| compound | space group | system | functional | result |
|---|---|---|---|---|
| C14 Laves phase Li2Ca (10-10) surface | - | 15.9 Å thick film | PBEsol | mean nearest-neighbour distance 3.189 angstrom; separation of the film's two opposite outermost atomic planes 14.04 angstrom; smallest interatomic separation 3.002 angstrom |
| Au2AgSn | Cmcm | (001) surface, 4.9 Å film | PBEsol | mean nearest-neighbour distance 2.907 angstrom; separation of the film's two opposite outermost atomic planes 2.622 angstrom; smallest interatomic separation 2.894 angstrom |
| HfPtSi2 | Pmn21 | (100) surface, 8.2 Å film | PBE | mean nearest-neighbour distance 2.549 angstrom; separation of the film's two opposite outermost atomic planes 6.429 angstrom; smallest interatomic separation 2.484 angstrom |
| TiWO4 (100) surface | I-4m2 | 3.9 Å thick film | PBE | mean nearest-neighbour distance 1.861 angstrom; separation of the film's two opposite outermost atomic planes 2.885 angstrom; smallest interatomic separation 1.773 angstrom |
| SnMgCS (11-20) surface | R3m | 3.8 Å thick film | PBEsol | mean nearest-neighbour distance 2.135 angstrom; separation of the film's two opposite outermost atomic planes 2.113 angstrom; smallest interatomic separation 1.978 angstrom |
| BiZnHgBr (11-20) surface | P3m1 | 7.0 Å thick film | PBE | mean nearest-neighbour distance 2.691 angstrom; separation of the film's two opposite outermost atomic planes 5.318 angstrom; smallest interatomic separation 2.642 angstrom |
| AgZrGe (001) surface | I4/mmm | 14.3 Å thick film | PBEsol | mean nearest-neighbour distance 2.732 angstrom; separation of the film's two opposite outermost atomic planes 11.84 angstrom; smallest interatomic separation 2.714 angstrom |
| Al2InP3 | - | (010)-cut slab, ~12 Å thick ({110} of the parent cubic lattice), outermost P replaced by As | PBE | mean nearest-neighbour distance 2.405 angstrom; thickness d from the bottommost to the topmost atom 10.91 angstrom; shortest interatomic distance between a substituted site and the remainder of the film 2.438 angstrom |